First-principles data

monoclinic Ba8PdPtP2 (barium palladium platinum phosphide) (C2/m); r2SCAN (remark: doubtful: the cell may not be fully relaxed); excess enthalpy over a mechanical mixture of P2/m Ba4PtP and P2/m Ba4PdP: -0.475 meV per atom